RPBE//rev-vdW-DF2 gives SiH2I_ads → SiHI_ads + H_ads on silicon-terminated Mo5Si3(110) (remark: not checked against measurements) a reaction energy (each species adsorbed separately) of -0.08 eV.